| Crystal | Symmetry | Case | Theory | Remark | Mean strain normal to the load axis [%] |
|---|---|---|---|---|---|
| V5CoSi2 | P-4m2 | +2.4% strain applied along the [110] axis | r²SCAN | - | -0.544 |
| Co7Ag | P-6m2 | +2.4% strain applied along the [11-20] axis | PBEsol | - | -0.735 |
| Cu2Al3 | P-3m1 | +0.8% uniaxial strain along [1-100] | r²SCAN | - | -0.228 |
| MnIr3O8 | R-3m | +1% strain applied along the [11-20] axis | rev-vdW-DF2 | - | -0.429 |
| bismuth nickelate | R3c | -1% strain applied along the [0001] axis | r²SCAN | - | 0.221 |
| Rh5Pt4 | I4/mmm | +0.75% strain applied along the [110] axis | r²SCAN | - | -0.256 |
| Y3IrAl3SnGe | P-6 | -0.75% uniaxial strain along [11-20] | r²SCAN | - | 0.181 |
| magnesium boron nitride | P4/mmm | +1.5% strain applied along the [001] axis | HSE06 | - | -0.242 |
| CdI2-type titanium ditelluride | - | -0.5% strain applied along the [11-20] axis | r2SCAN+D3(BJ) | - | 0.132 |
| rokühnite (H4FeO2Cl2) | - | +3% strain applied along the [001] axis | r²SCAN | doubtful: the cells may be in different spin or electronic states, so their differences needn't come from the stated change | -1.405 |
| yttrium platinum borocarbide | I4/mmm | -1% strain applied along the [001] axis | r²SCAN | - | 0.273 |
| GeAs2Te4 | R-3m | +1% strain applied along the [11-20] axis | rev-vdW-DF2 | - | -0.334 |